Computed values

## bare TiN(100) surface relative to an amorphous Si3N4 surface with NH2 and NH densities of 4.3 and 4.3 nm⁻², initial uptake of bis(ethylcyclopentadienyl)ruthenium after the inhibitor hexafluoroacetylacetone (enol) (100 Pa; a full layer wherever it stays), precursor pressure of 10 Pa
transition-state theory on optB88-vdW//r2SCAN+rVV10 (no better than guessing on published processes) results
remark: r2SCAN+rVV10 missed its lab check on sticking probabilities; first steps on ideal surfaces, not a film's selectivity; one patch of a glass that a learned potential made; the slab has a lower form; this approach missed its lab check on selectivity; uptake on TiN(100) may be too low
log₁₀ of the uptake selectivity ratio, TiN(100) over Si3N4, at 150 °C: 0.8
log₁₀ of the uptake selectivity ratio, TiN(100) over Si3N4, at 250 °C: -0.3
log₁₀ of the uptake selectivity ratio, TiN(100) over Si3N4, at 350 °C: -0.9